DFT results

compound; system; theory; remark; size of the quadrupole coupling C_Q of ²H (mean over the 7 sites where it's bonded to 1 In) [MHz]; size of the quadrupole coupling C_Q of ²H (mean over the 3 sites where it's bonded to 1 In and 1 Zn) [MHz]
low-density amorphous InGaZnO4 (4.75 g/cm³); H on metal at interstitial H (charge -1); HSE06 on r²SCAN geometries; "such values missed their lab check, which had only other elements; a learned potential made the glass; some sites aren't minima in HSE06; some sites include a lasting rearrangement of the glass; most sites probably have a lower form"; 0.055; 0.056